ScIrGe [P-62m] was studied in r2SCAN, where its main component Vzz of the EFG tensor at Ir equals 11.3 ×10²¹ V/m² and its ηQ(Ir) equals 0.16. Within r²SCAN + spin-orbit coupling, WMo3Se8 [P-6m2] (remark: The undoped crystal's own electrons and holes change the coefficient by 10 μV/K or more up to 10¹⁸ per cm³ at 900 K, and the second set's often at heavier doping and lower temperature too. Those values hang on the gap, and on giving electrons and holes the same relaxation time. r2SCAN usually makes a gap too narrow) is found to have an undoped electrical conductivity over relaxation time along the a axis at 600 K of 0.00096 ×10¹⁸ per Ω m s and a conductivity-to-relaxation-time ratio (undoped, c direction, 600 K) of 0.00025 ×10¹⁸ per Ω m s.